DFT results

CdUF6 (space group Fm-3m, No. 225); HSE06; calculated E_gap 3.52 eV
Sr4SbP2 (space group I-42d, No. 122); HSE06; calculated E_gap 0.00 eV